Calculated properties

AlN(000-1) with adsorbed H, reaction SiH4(g) + H* → SiH3* + H2(g) (exchange with a surface group; the molecule's H atom bonds to the surface group's H atom, and the rest of the molecule stays on the surface) at a surface N atom, 0.75 ML H coverage, 1.00 nm² surface cell by transition-state theory on RPBE//r2SCAN+rVV10 (remark: not checked against measurements) => base-10 logarithm of the per-site rate (s⁻¹, per free site) of barrier crossing from the gas at 1 Torr and 1100 °C -1.5, base-10 logarithm of the per-site rate (s⁻¹, per free site) of barrier crossing from the gas at 1 Torr and 1350 °C -0.7, base-10 logarithm of the per-site rate (s⁻¹, per free site) of barrier crossing from the gas at 1 Torr and 1600 °C -0.2
α-quartz SiO2(0001) with 9.7 F per nm², etch step (*O)2SiF2 + COF2(g) → (*O)SiF3 + *OCOF (COF2 breaking the Si-O back bond), 1.44 nm² cell by transition-state theory on HSE06-D3(BJ)//r2SCAN+rVV10 (remark: r2SCAN+rVV10 missed its lab check on barriers) => log10 reaction rate (s⁻¹ per free site, from gas, 1 Torr, 25 °C) -37.3, log10 reaction rate (s⁻¹ per free site, from gas, 1 Torr, 250 °C) -21.2, log10 reaction rate (s⁻¹ per free site, from gas, 1 Torr, 600 °C) -12.5, log10 of the rate constant in s⁻¹ for reaction from the adsorbed state at 25 °C -29.6, log10 of the rate constant in s⁻¹ for reaction from the adsorbed state at 250 °C -12.4